DFT results

cubic perovskite PbTiO3, input space group Pmmm, No. 47; DFT-PBEsol; total-energy difference E − E_I4/m: -3.89 meV/atom
Pb2MgMoO6 (space group Fm-3m); LAK (remark: doubtful: it includes the strain energy of another functional's geometry); total-energy difference E − E_I4/m: 2.22 meV/atom
NbCl5 (space group Immm); PBE+D3(BJ); total-energy difference E − E_I4/m: 339.9 meV/atom
SnS2 (space group P4_2/mnm); PBEsol+D3(BJ) (remark: doubtful: it includes the strain energy of another functional's geometry); total-energy difference E − E_I4/m: 56.23 meV/atom
O3-NiO2, R-3m before relaxation; PBE+D3(BJ); total-energy difference E − E_I4/m: -35.80 meV/atom
cubic PbZrO3 (space group Pm-3m), input space group Pmmm, No. 47; DFT-PBEsol (remark: doubtful: it includes the strain energy of another functional's geometry); total-energy difference E − E_I4/m: -11.20 meV/atom
CaCl2-type VO2 (space group Pnnm); PET-OMat-S (machine-learned potential) (remark: doubtful: it relaxed to a cell whose proportions differ from the given one's by over 8%); total-energy difference E − E_I4/m: -52.78 meV/atom
cubic double perovskite Sr2CdWO6; DFT-PBEsol; total-energy difference E − E_I4/m: 60.18 meV/atom